Calculated properties

crystal	space group	system	functional	remark	result
the intermediate in the aqueous oxidation of the Si-H bond of Si(NH2)3-H (a cluster model of hydrogen-rich nitride or polysilazane) by HO2⁻	-	3 further explicit waters, etchant at 1 mol/L, multistep oxidation; at this point: adduct	ωB97M-V/SMD//B3LYP-D4	-	Wiberg bond index of the Si–H bond to the leaving group 0.73; IAO charge on the central Si atom 1.47 e; intrinsic atomic orbital (IAO) charge of the departing hydrogen -0.31 e; WBI(Si–O, new bond) 0.58
BH(a) → B(a) + H(a) dissociation step on the Co(0001) facet	-	-	optB88-vdW//rev-vdW-DF2	not checked against measurements	ΔEr (each adsorbed species calculated separately) 0.33 eV
amorphous In-Ga oxide (In:Ga = 3:1)	-	In atom (bonded to 6 O; 2.72 Å from the defect) at an O vacancy holding one H (charge -1; as H on metal; the missing O was bonded to 3 In and 1 Ga; nearest metals In at 2.1 Å, Ga at 2.2 Å, In at 2.5 Å, In at 2.7 Å and In at 3.7 Å)	LAK on r2SCAN geometries	such values missed their lab check, which had only other elements; a learned potential made the glass; it may ionize in a larger cell; metals trap two of the electrons, and in HSE06 such forms are almost never as stable as charge +1	¹¹⁵In quadrupolar coupling constant C_Q 294 MHz
aqueous oxidation of the Si-B bond of Si(OH)3-BH3⁻ (a cluster model of boron-doped silicon) by peracetic acid	-	oxidation in a single elementary step, 1 molar etchant, 3 more waters included explicitly	ωB97M-V/SMD//B3LYP-D4	this method missed its lab check; the change with temperature is unreliable	Gibbs free energy barrier at 80 °C (largest rise from the reactants or any preceding minimum) 115.8 kJ mol⁻¹; log₁₀(k_TST/s⁻¹) per bond (80 °C, [etchant] = 1 M) -4.3
Ga1 In1 O4 Zn1	P2/m	Al–F complex (Al(Zn)–F(i)), Ga and Zn ordered in rows, charge 0, atom: O with 1 Al at 1.79 Å, 1 Ga at 1.79 Å, 1 Zn at 2.10 Å and 1 F at 2.30 Å, 1.8 Å from the defect	HSE06 ΔSCF on r2SCAN geometries	such values missed their lab check	O 1s XPS chemical shift vs. the equivalent site in the defect-free crystal -1.14 eV; O 1s BE shift referenced to the mean over O sites in the pristine host -0.87 eV
fluorinated ZnO(10-10) in the wurtzite structure, 11.9×10¹⁴ F/cm²	-	top Zn atom (originally bonded to 4 F and 1 O) carrying 2 dmae (the surface has 2 F fewer; dmae = 2-dimethylaminoethoxide), 1.34 nm² supercell	r2SCAN+rVV10	the surface is metastable, as it has a lower form	Zn Bader charge 1.37 e; total Bader charge on the ligands -1.07 e; outward shift of the Zn atom 0.09 Å; d_min(Zn–surface) 1.88 Å; remaining surface coordination of the Zn atom, ligands excluded 2
reactant complex of the gas-phase protolysis MoH2Cp2 + HCl → MoH2CpCl + CpH	-	calculated as a singlet	r2SCAN-D4//ωB97X-D3(BJ)	not checked against measurements	relative enthalpy at 298 K (vs. separated reactants) -36.8 kJ mol⁻¹
AlI2 on the Al/Ni-terminated (110) surface of NiAl	-	-	rev-vdW-DF2	this method missed its lab check; some starts fell apart, so it may be short-lived	formation energy referenced to solid Al and gas-phase HI and H2 -3.43 eV